Computed values

1. bare, distorted (100) surface of cubic TaN, surface Ta atom (bonded to 5 N, and to Cl of the adsorbate; 0.7 Å below the adsorbate-free surface's top heavy atom) beside reacted MoOCl4 (split into Cl4Mo (on N and Ta) and O (on Ta)), at a coverage of 0.65/nm²: r2SCAN+rVV10 (remark: the thin slab distorts; the surface is metastable, as it has a lower form; other products may be lower) length of the shortest tantalum–nitrogen bond 2.13 Å, d_max(Ta–N) 2.30 Å, surface–adsorbate Ta–Cl bond length 2.45 Å